Computed values

Within hybrid DFT (HSE06), the B-N pair (B_Al–Nᵢ) in w-AlN (charge +1, spin 1, about Cs symmetry, nucleus: N with 1 N at 1.27 Å, 1 B at 1.62 Å and 1 Al at 2.02 Å, part of the defect and with the most spin) (remark: the ground state is unsure) is found to have an isotropic ¹⁴N hyperfine coupling a of 15.4 MHz, an axial ¹⁴N hyperfine coupling b (A∥ = a + 2b) of 14.5 MHz, a net spin on the atom (in its Voronoi cell) of 0.836 electrons, a net s spin on the atom (in its PAW sphere) of 0.021 electrons and a net p spin on the atom (in its PAW sphere) of 0.579 electrons.
The Si-vacancy pair (Si_B–V_N) in cubic BN (charge +1, spin 1/2, about Cs symmetry, nucleus: N with 4 B at 1.52 to 1.56 Å, 1.52 Å from the atom with the most spin, mean of 2 alike) was studied in r²SCAN on HSE06 geometries (remark: in a test radical the isotropic part was over 25% off the all-electron value), where its isotropic ¹⁴N hyperfine coupling a equals 11.8 MHz and its axial ¹⁴N hyperfine coupling b (A∥ = a + 2b) equals 2.37 MHz.